According to N12, the point defect P$_\text{Si}$ in Ca$_{3}$SiO [#74] (1 in 8) (remark: doubtful) has a substitution energy of -0.8 eV. According to HSE06, the point defect Fe$_\text{Nb}$ in WC-type niobium mononitride (1 in 18) has a substitution energy of 2.9 eV. According to PBEsol, Se substituting for O in antiperovskite Rb3AuO [Pm-3m] (1 in 7) has a substitution energy of 0.5 eV. According to PET-OMat-S (machine-learned potential), the point defect Sc$_\text{Fe}$ (next to 4 Fe and 4 Ge) in inverse Heusler Fe$_{2}$CoGe (1 in 16) has a substitution energy of 0.6 eV. At the HSE06 level, the point defect S$_\text{Te}$ (site 1 of 2) in scandium bismuth telluride Sc$_{5}$BiTe$_{4}$ [#12] (1 in 12) shows a substitution energy of -2.2 eV. According to r²SCAN, the point defect Pb$_\text{Pt}$ (8-fold site) in platinum telluride Pt$_{2}$Te [#12] (1 in 24) (remark: doubtful) has a substitution energy of 0.7 eV. According to HSE06, the point defect Sb$_\text{Ca}$ in calcium copper oxide CaCu$_{2}$O$_{3}$ [#59] (1 in 8) (remark: doubtful: the cells may differ in a second way, such as a distortion that only some of them made, so their differences needn't come from the stated change) has a substitution energy of 3.5 eV. According to BEEF-vdW, the point defect Bi$_\text{V}$ in magnesium vanadium oxide MgV$_{2}$O$_{4}$ [#141] (1 in 8) (remark: doubtful: it includes the strain energy of another functional's geometry) has a substitution energy of 4.7 eV.